CoTaO4 (space group P2/c) by r²SCAN+U => mean Bader charge (Co) 1.60 e, mean Bader charge (Ta) 3.03 e, mean Bader charge (O) -1.16 e
CaY₂Au₆ (space group P6/mmm, #191) by r2SCAN meta-GGA => mean Bader charge (Ca) 1.46 e, mean Bader charge (Y) 1.83 e, mean Bader charge (Au) -0.85 e
Bi₃SnO₇ (space group C222₁, #20) by r2SCAN meta-GGA => mean Bader charge (Bi) 2.05 e, mean Bader charge (Sn) 2.57 e, mean Bader charge (O) -1.24 e
BaPd₂Si₄ (space group I4/mmm, #139) by r2SCAN meta-GGA => mean Bader charge (Ba) 1.36 e, mean Bader charge (Pd) -0.96 e, mean Bader charge (Si) 0.14 e
C4H13GaN2 (space group P-1) by r²SCAN+rVV10 => mean Bader charge (N) -0.83 e, mean Bader charge (H) 0.04 e, mean Bader charge (Ga) 1.44 e, mean Bader charge (C) -0.06 e
Zr2TiN3 (space group I4/mmm) by r2SCAN meta-GGA => mean Bader charge (Zr) 2.06 e, mean Bader charge (Ti) 1.70 e, mean Bader charge (N) -1.94 e
Ba2SbTeSe5 (space group Cmc21) by r²SCAN+rVV10 => mean Bader charge (Ba) 1.48 e, mean Bader charge (Sb) 0.97 e, mean Bader charge (Te) 0.40 e, mean Bader charge (Se) -0.87 e
MgTaCo₂ (space group P4/mmm, #123) by r2SCAN meta-GGA => mean Bader charge (Mg) 1.56 e, mean Bader charge (Ta) 0.96 e, mean Bader charge (Co) -1.26 e
La₂Pd₃Ge₃ (space group Pmmn, #59) by r2SCAN meta-GGA => mean Bader charge (La) 1.60 e, mean Bader charge (Pd) -0.71 e, mean Bader charge (Ge) -0.36 e
CsAmS₂ (space group R-3m, #166) by r²SCAN+rVV10 => mean Bader charge (Cs) 0.78 e, mean Bader charge (Am) 1.76 e, mean Bader charge (S) -1.27 e
YCo2Ge2 (space group I4/mmm) by r2SCAN meta-GGA => mean Bader charge (Y) 1.74 e, mean Bader charge (Co) -0.30 e, mean Bader charge (Ge) -0.57 e
Ba₄InSbO₈ (space group Cmmm, #65) by r2SCAN meta-GGA => mean Bader charge (Ba) 1.55 e, mean Bader charge (In) 1.93 e, mean Bader charge (Sb) 3.00 e, mean Bader charge (O) -1.39 e